Computed values

sulfur (S) (C2221) by r2SCAN+D3(BJ) -> lattice parameter along the a axis 5.243 Å, cell parameter along the b axis 7.918 Å, c 4.772 Å, crystal density 2.150 g/cm³, mean nearest-neighbor separation 1.977 Å; vs lab value: S (S8 molecular solid, Fddd): density = 2.07 g/cm³ (298 K)
AlB3N4 (P-43m) by DFT (r2SCAN) -> lattice parameter along the a axis 3.823 Å, crystal density 3.430 g/cm³, mean nearest-neighbor separation 1.639 Å, minimum first-shell coordination distance d_min of B 1.620 Å, longest B–neighbour distance in the first coordination sphere 1.620 Å
YAlCO (R-3m) by hybrid DFT (HSE06) -> lattice parameter along the a axis 3.452 Å, c 30.86 Å, crystal density 4.502 g/cm³, mean nearest-neighbor separation 2.035 Å
CaCu2Zn2 (I4/mmm) by DFT (r2SCAN) -> lattice parameter along the a axis 4.045 Å, c 10.53 Å, crystal density 5.742 g/cm³, mean nearest-neighbor separation 2.568 Å